DFT results

HSE06 on r2SCAN geometries run on amorphous indium gallium zinc oxide with an atomic ratio of In:Ga:Zn = 5:1:3, O atom (bonded to 4 In; 3.03 Å from the defect) at an O vacancy (charge +2; the missing O was bonded to 2 In and 2 Zn; nearest metals Zn at 1.8 Å, Zn at 2.0 Å, In at 2.4 Å, In at 2.4 Å and Ga at 3.1 Å) (remark: such values missed their lab check; a learned potential made the glass; includes a lasting rearrangement of the glass; the sign means little, as η is near 1) finished: NQCC C_Q for ¹⁷O = 2.76 MHz
HSE06 on r2SCAN geometries run on amorphous Ga-Zn-O with Ga:Zn = 1:5, O atom (bonded to 1 Ga and 2 Zn; 2.62 Å from the defect) at an O vacancy (charge 0; the missing O was bonded to 1 Ga and 3 Zn; nearest metals Ga at 1.5 Å, Zn at 1.6 Å, Zn at 2.7 Å, Zn at 2.8 Å and Zn at 3.1 Å) (remark: such values missed their lab check; a learned potential made the glass) finished: NQCC C_Q for ¹⁷O = 4.64 MHz
r2SCAN with semicore states run on amorphous indium gallium zinc oxide with an atomic ratio of In:Ga:Zn = 5:1:6, O atom (bonded to 1 In and 3 Zn at 1.93 to 2.20 Å), non-defective cell, melt-quench realization 7 (remark: such values missed their lab check; a learned potential made the glass) finished: NQCC C_Q for ¹⁷O = 2.33 MHz
DFT-r2SCAN run on amorphous In-Zn-O with In:Zn = 1:2, O atom (bonded to 1 In and 2 Zn; to 2 In and 2 Zn without the defect; 1.78 Å from the defect) at an O vacancy holding two H (charge +2; as one H on metal and a hydroxyl; the missing O was bonded to 2 In and 1 Zn; nearest metals Zn at 1.9 Å, In at 2.0 Å, In at 2.0 Å, In at 3.2 Å and Zn at 3.9 Å) (remark: such values missed their lab check; a learned potential made the glass) finished: NQCC C_Q for ¹⁷O = 4.54 MHz, asymmetry parameter η of the electric field gradient tensor = 0.61
LAK on r2SCAN geometries run on amorphous In-Ga-O with In:Ga = 1:1, O atom (bonded to 3 In; 3.03 Å from the defect) at an O vacancy with one H 2.6 Å away (charge -1; as H on metal; the missing O was bonded to 2 In and 1 Ga; the metals nearest to the vacant site are Ga at 1.6 Å, In at 1.9 Å, In at 2.0 Å, Ga at 3.6 Å and In at 3.7 Å) (remark: such values missed their lab check; a learned potential made the glass; metals trap two of the electrons, and in HSE06 such forms are almost never as stable as charge +1) finished: NQCC C_Q for ¹⁷O = 3.88 MHz
HSE06 on r2SCAN geometries run on amorphous In-Ga-Zn oxide (In:Ga:Zn = 1:3:2), O atom (bonded to 2 Ga and 1 Zn; 2.98 Å from the defect) at an O vacancy with one H 3.6 Å away (charge -1; as H on metal; the missing O was bonded to 1 Ga and 3 Zn; the metals nearest to the vacant site are Zn at 1.2 Å, Ga at 1.6 Å, Zn at 2.4 Å, Ga at 3.0 Å and Ga at 3.5 Å) (remark: such values missed their lab check; a learned potential made the glass; metals trap two of the electrons, and in HSE06 such forms are almost never as stable as charge +1) finished: NQCC C_Q for ¹⁷O = 4.10 MHz
LAK on r2SCAN geometries run on amorphous In-Ga-Zn oxide (In:Ga:Zn = 1:4:1), O atom (neighbours Ga at 1.85 Å (which has 4 O), Zn at 1.98 Å (4 O), In at 2.11 Å (6 O); 2.54 Å from the defect) at an O vacancy holding one H (charge +1; as H on metal; the missing O was bonded to 2 Ga and 1 Zn; nearest metals Ga at 1.9 Å, Ga at 1.9 Å, Zn at 2.3 Å, Zn at 3.6 Å and Zn at 3.7 Å) (remark: such values missed their lab check; a learned potential made the glass) finished: NQCC C_Q for ¹⁷O = 4.47 MHz, asymmetry parameter η of the electric field gradient tensor = 0.84
HSE06 on r2SCAN geometries run on amorphous indium gallium zinc oxide with an atomic ratio of In:Ga:Zn = 3:2:1, O atom (bonded to 2 In, 1 Ga and 1 Zn; 3.49 Å from the defect) at an O vacancy with one H 2.3 Å away (charge -1; as H on metal; the missing O was bonded to 2 In and 2 Ga; the metals nearest to the vacant site are In at 1.8 Å, Ga at 2.2 Å, In at 2.4 Å, Ga at 2.4 Å and In at 2.8 Å) (remark: such values missed their lab check; a learned potential made the glass; metals trap two of the electrons, and in HSE06 such forms are almost never as stable as charge +1; the sign means little, as η is near 1) finished: NQCC C_Q for ¹⁷O = 2.28 MHz
LAK on r2SCAN geometries run on amorphous In-Ga-Zn oxide (In:Ga:Zn = 3:1:1), O atom (bonded to 1 In, 1 Ga and 1 Zn; 3.90 Å from the defect) at interstitial H (charge -1; as a hydroxyl; nearest metals Zn at 2.5 Å, Ga at 2.7 Å, In at 2.7 Å, Zn at 2.7 Å and In at 2.9 Å) (remark: such values missed their lab check; a learned potential made the glass; it may ionize in a larger cell; metals trap two of the electrons, and in HSE06 such forms are almost never as stable as charge +1) finished: NQCC C_Q for ¹⁷O = 4.40 MHz
HSE06 on r2SCAN geometries run on amorphous InGaZnO4 of low density (5.24 g/cm³), O atom (bonded to 2 Ga and 1 Zn; 2.99 Å from the defect) at an O vacancy holding two H (charge 0; as two H on metals; the missing O was bonded to 1 In, 1 Ga and 1 Zn; nearest metals Ga at 1.7 Å, Zn at 2.0 Å, In at 2.6 Å, Zn at 3.0 Å and In at 3.6 Å) (remark: such values missed their lab check; a learned potential made the glass; includes a lasting rearrangement of the glass) finished: NQCC C_Q for ¹⁷O = 5.25 MHz
LAK on r2SCAN geometries run on amorphous Ga-Zn-O with Ga:Zn = 2:1, O atom (neighbours Ga at 1.82 Å (which has 4 O), Ga at 1.83 Å (4 O), Zn at 2.02 Å (4 O); 2.28 Å from the defect) at an O vacancy (charge +2; the missing O was bonded to 3 Ga; nearest metals Ga at 2.3 Å, Ga at 2.4 Å, Ga at 2.7 Å, Zn at 2.9 Å and Ga at 3.1 Å) (remark: such values missed their lab check; a learned potential made the glass; includes a lasting rearrangement of the glass) finished: NQCC C_Q for ¹⁷O = 5.15 MHz, asymmetry parameter η of the electric field gradient tensor = 0.74
DFT-r2SCAN run on amorphous In-Ga-O with In:Ga = 1:5, O atom (neighbours Ga at 1.81 Å (which has 4 O), Ga at 1.84 Å (4 O), Ga at 2.04 Å (3 O); 2.94 Å from the defect) at an O vacancy (charge 0; the missing O was bonded to 4 Ga; nearest metals Ga at 1.5 Å, Ga at 2.0 Å, Ga at 2.3 Å, Ga at 2.4 Å and Ga at 3.3 Å) (remark: such values missed their lab check; a learned potential made the glass) finished: NQCC C_Q for ¹⁷O = 5.75 MHz, asymmetry parameter η of the electric field gradient tensor = 0.73
LAK on r2SCAN geometries run on amorphous Ga-Zn-O with Ga:Zn = 1:1, O atom (bonded to 1 Ga and 2 Zn at 1.82 to 1.97 Å), non-defective cell, melt-quench realization 8 (remark: such values missed their lab check; a learned potential made the glass) finished: NQCC C_Q for ¹⁷O = 4.89 MHz
HSE06 on r2SCAN geometries run on amorphous In-Ga-O with In:Ga = 2:1, O atom (neighbours Ga at 1.86 Å (which has 4 O), In at 2.11 Å (5 O), In at 2.11 Å (6 O); 2.78 Å from the defect) at an O vacancy (charge +2; the missing O was bonded to 3 In and 1 Ga; nearest metals In at 2.4 Å, Ga at 2.5 Å, In at 2.5 Å, In at 2.6 Å and Ga at 3.3 Å) (remark: such values missed their lab check; a learned potential made the glass; includes a lasting rearrangement of the glass) finished: NQCC C_Q for ¹⁷O = 5.32 MHz, asymmetry parameter η of the electric field gradient tensor = 0.63
LAK on r2SCAN geometries run on amorphous Ga-Zn-O with Ga:Zn = 1:2, O atom (bonded to 2 Ga and 1 Zn; 2.72 Å from the defect) at an O vacancy with one H 2.1 Å away (charge +1; as H on metal; the missing O was bonded to 3 Ga; the metals nearest to the vacant site are Ga at 1.9 Å, Ga at 2.2 Å, Ga at 2.4 Å, Zn at 2.6 Å and Zn at 2.7 Å) (remark: such values missed their lab check; a learned potential made the glass; the sign means little, as η is near 1) finished: NQCC C_Q for ¹⁷O = 5.06 MHz
HSE06 on r2SCAN geometries run on amorphous indium gallium zinc oxide with an atomic ratio of In:Ga:Zn = 1:2:1, O atom (bonded to 1 In, 1 Ga and 1 Zn; 2.95 Å from the defect) at interstitial H (charge -1; as a hydroxyl; nearest metals Zn at 2.5 Å, Ga at 2.5 Å, Ga at 2.6 Å, Zn at 2.9 Å and Ga at 3.1 Å) (remark: such values missed their lab check; a learned potential made the glass; it may ionize in a larger cell; metals trap two of the electrons, and in HSE06 such forms are almost never as stable as charge +1; includes a lasting rearrangement of the glass) finished: NQCC C_Q for ¹⁷O = -5.68 MHz
HSE06 on r2SCAN geometries run on amorphous In-Zn-O with In:Zn = 1:5, O atom (bonded to 2 In and 1 Zn; 3.61 Å from the defect) at interstitial H (charge +1; as a hydroxyl; nearest metals Zn at 2.4 Å, Zn at 2.4 Å, Zn at 2.5 Å, Zn at 2.8 Å and Zn at 2.8 Å) (remark: such values missed their lab check; a learned potential made the glass) finished: NQCC C_Q for ¹⁷O = 5.20 MHz
r2SCAN with semicore states run on amorphous In-Zn-O with In:Zn = 2:1, O atom (bonded to 2 In and 2 Zn at 2.07 to 2.32 Å), non-defective cell, melt-quench realization 4 (remark: such values missed their lab check; a learned potential made the glass) finished: NQCC C_Q for ¹⁷O = -2.22 MHz
LAK on r2SCAN geometries run on amorphous indium gallium zinc oxide with an atomic ratio of In:Ga:Zn = 2:3:1, O atom (bonded to 1 In, 1 Ga and 1 Zn; 2.59 Å from the defect) at an O vacancy (charge 0; the missing O was bonded to 2 In and 2 Ga; nearest metals Ga at 1.6 Å, In at 2.0 Å, In at 2.2 Å, Ga at 2.2 Å and Zn at 3.5 Å) (remark: such values missed their lab check; a learned potential made the glass) finished: NQCC C_Q for ¹⁷O = 2.36 MHz
HSE06 on r2SCAN geometries run on amorphous Ga-Zn-O with Ga:Zn = 5:1, O atom (bonded to 3 Ga; 2.72 Å from the defect) at an O vacancy holding one H (charge +1; as H on metal; the missing O was bonded to 3 Ga; nearest metals Ga at 1.7 Å, Ga at 2.7 Å, Ga at 2.8 Å, Ga at 3.1 Å and Ga at 3.4 Å) (remark: such values missed their lab check; a learned potential made the glass) finished: NQCC C_Q for ¹⁷O = 5.33 MHz
HSE06 on r2SCAN geometries run on amorphous In-Ga-O with In:Ga = 1:2, O atom (bonded to 1 In and 2 Ga; 3.11 Å from the defect) at an O vacancy holding two H (charge +2; as one H on metal and a hydroxyl; the missing O was bonded to 2 Ga; nearest metals Ga at 1.8 Å, Ga at 2.0 Å, Ga at 2.7 Å, In at 3.3 Å and In at 3.5 Å) (remark: such values missed their lab check; a learned potential made the glass) finished: NQCC C_Q for ¹⁷O = 5.51 MHz